Computed values

formula, space group, system, method, remark, result
intermetallic NiCu, "Pm-3m, No. 221", "Ge substituting for Cu (Ge_Cu), 25% Ge-doped", LDA (VWN), -, density of states within about 0.4 eV of the Fermi level 0.603 states/eV per atom
Si3C2Ge, "P2_1, No. 4", -, optB88-vdW, -, density of states within about 0.4 eV of the Fermi level 0.176 states/eV per atom
SiGe, Iba2, "As substituting for Si, 12.5% As", PBE, -, density of states within about 0.4 eV of the Fermi level 0.258 states/eV per atom
Pd, -, -, PBEsol, doubtful, density of states within about 0.4 eV of the Fermi level 1.625 states/eV per atom
Ti2S3Se, "P3m1, No. 156", "neutral antisite S on the Se sublattice (S_Se), 24 atoms/cell", GFN1-xTB (tight binding), doubtful: it relaxed to a cell whose proportions differ from the given one's by over 8%, density of states within about 0.4 eV of the Fermi level 0.774 states/eV per atom
TaNbVN3 (tantalum niobium vanadium nitride), "P3m1, No. 156", "Na substituting for Ta (Na_Ta), substituted fraction x = 1/4", LDA, -, density of states within about 0.4 eV of the Fermi level 0.352 states/eV per atom
NbPS, "Immm, No. 71", "neutral P vacancy defect (Vac_P), 30 atoms/cell", r2SCAN, doubtful, density of states within about 0.4 eV of the Fermi level 0.463 states/eV per atom
HfZrN2 (hafnium zirconium nitride), "Pm, No. 6", "C substituting for N (C_N) (site 1 of 6), substituted fraction x = 1/12", r2SCAN, -, density of states within about 0.4 eV of the Fermi level 0.292 states/eV per atom
Ti2Ni2PtSi (titanium nickel platinum silicide), "P2_1/m, No. 11", -, PBE, -, density of states within about 0.4 eV of the Fermi level 0.804 states/eV per atom
CdSn5O6, Pmm2, "neutral O vacancy (site 4 of 4), 24-atom cell", optB86b-vdW, -, density of states within about 0.4 eV of the Fermi level 0.136 states/eV per atom
LiRh2Si2 (lithium rhodium silicide), "P4/mbm, No. 127", "neutral Si vacancy defect (Vac_Si), 30 atoms/cell", r2SCAN, -, density of states within about 0.4 eV of the Fermi level 0.240 states/eV per atom
cubic perovskite BaRuO3, "Pm-3m, No. 221", "Rb substituting for Ba (Rb_Ba), substituted fraction x = 1/7", PBEsol, -, density of states within about 0.4 eV of the Fermi level 0.662 states/eV per atom; spin polarisation near the Fermi level 4.74 %; net spin moment of the cell 9.513 μB; largest spin moment on one atom 0.726 μB
WMo2ReS8 (tungsten molybdenum rhenium sulfide), "Imm2, No. 44", "N substituting for S (N_S) (site 4 of 4), 6.25% N-doped", GFN1-xTB (tight binding), doubtful: it relaxed to a cell whose proportions differ from the given one's by over 8%, density of states within about 0.4 eV of the Fermi level 0.185 states/eV per atom
Li2AuCd, Fm-3m, -, PBE, -, density of states within about 0.4 eV of the Fermi level 0.293 states/eV per atom
HfTiSi4 (hafnium titanium silicide), "Amm2, No. 38", "neutral Si vacancy defect (Vac_Si) (site 2 of 4), 30 atoms/cell", PBEsol, -, density of states within about 0.4 eV of the Fermi level 0.286 states/eV per atom
Sn2Si6C7Ge, "P3m1, No. 156", "neutral C vacancy defect (Vac_C) (site 7 of 7), 48 atoms/cell", AM05, -, density of states within about 0.4 eV of the Fermi level 0.189 states/eV per atom
intermetallic AuCuAl4, "Cmme, No. 67", -, PBEsol, -, density of states within about 0.4 eV of the Fermi level 0.336 states/eV per atom
Ta2WMoC4 (tantalum tungsten molybdenum carbide), "C2, No. 5", "S substituting for C (S_C) (next to 2 Mo, 3 Ta and 1 W), substituted fraction x = 1/12", r2SCAN, -, density of states within about 0.4 eV of the Fermi level 0.419 states/eV per atom
HfTa4Nb2C7 (hafnium tantalum niobium carbide), "R3m, No. 160", "P substituting for C (P_C) (site 2 of 7), 4.76% P-doped", r2SCAN, -, density of states within about 0.4 eV of the Fermi level 0.297 states/eV per atom
Hf2ZrC3 (hafnium zirconium carbide), "Immm, No. 71", "B substituting for C (B_C) (site 2 of 2), substituted fraction x = 1/15", PBE, -, density of states within about 0.4 eV of the Fermi level 0.166 states/eV per atom
ZnGeS3, -, atomically thin sheet, PBE+D3(BJ), -, density of states within about 0.4 eV of the Fermi level 0.273 states/eV per atom
CoNi2Si6 (cobalt nickel silicide), "P-3m1, No. 164", "neutral antisite Ni on the Si sublattice (Ni_Si) (next to 1 Co and 3 Ni), 36 atoms/cell", PBE, -, density of states within about 0.4 eV of the Fermi level 0.275 states/eV per atom
HfZrTi2N2 (hafnium zirconium titanium nitride), "Cmmm, No. 65", -, PBEsol, -, density of states within about 0.4 eV of the Fermi level 0.513 states/eV per atom; shear modulus (Hill average) 111.1 GPa; Young's modulus (Hill average) 282.4 GPa; Poisson's ratio (Hill average) 0.271; longitudinal speed of sound in a polycrystal 6.671 km/s; transverse speed of sound in a polycrystal 3.738 km/s
LaAuAl3, I4mm, "Pt substituting for Au, 1 in 5", PBE, -, density of states within about 0.4 eV of the Fermi level 0.329 states/eV per atom